DFT results

amorphous SiO₂ with a methylated surface, used as a model of SiOCH, having 2.8 Si-CH₃ and 1.4 OH per square nanometer, (tert-butyl)(dimethylamino)dimethylsilane adsorbed, 1.45 nm² cell by ωB97M-V//r²SCAN+rVV10 (remark: not checked against measurements; one patch of a glass that a learned potential made; the slab may have a lower form) → molecular adsorption energy (negative if bound) -0.85 eV